First-principles data

When the etch step (*Ge)SiCl3 → *GeCl + SiCl2(g) (SiCl2 leaving; once the site has reacted with 2 Cl2) on chlorine-passivated Si0.5Ge0.5(100)-2×1 surface with a single Cl bonded to every dimer atom (at the Si that starts bonded to Cl at 2.07, Cl at 2.07, Cl at 2.08, Cl at 2.69 and Ge at 2.55 Å, whose 2.07 Å bond breaks, whose 2.55 Å bond breaks, 1.22 nm² cell) is calculated with HSE06-D3(BJ)//r2SCAN+rVV10 (remark: not checked against measurements; includes the strain of a crowded layer; may include the relief of strain in an etched pit; one random arrangement of the alloy; other bonds change too), the reaction energy (to the adsorbed products, before desorption) is 0.94 eV.